[HSE] bixbyite indium oxide in Ia-3, No. 206, Zn-for-In substitution, charge 0, spin 1/2, on the In site with 6 O at a mean 2.19 Å, about C2 symmetry, nucleus: In with 6 O at 2.12 to 2.24 Å, 2.24 Å from the atom with the most spin, mean of 2 alike (remark: a lower, rearranged state exists; the isotropic part lacks core polarization): principal ¹¹⁵In hyperfine value (smallest in size) = -64.2 MHz, principal ¹¹⁵In hyperfine value (middle in size) = -65.0 MHz, principal ¹¹⁵In hyperfine value (largest in size) = -67.4 MHz